First-principles data

delafossite LaCuO₂
functional: r²SCANh
formation energy: -2.54 eV per atom

Ba2YCu4O8 (Cmmm)
functional: vdW-DF-cx
formation energy: -1.81 eV per atom

siderite (FeCO3) (R-3c)
functional: r²SCAN
formation energy: -1.44 eV per atom
experiment: formation enthalpy -737 kJ/mol, or -1.528 eV/atom (siderite, 298 K)

Tl2TeBr6 (P4/mnc)
functional: AM05
formation energy: -0.58 eV per atom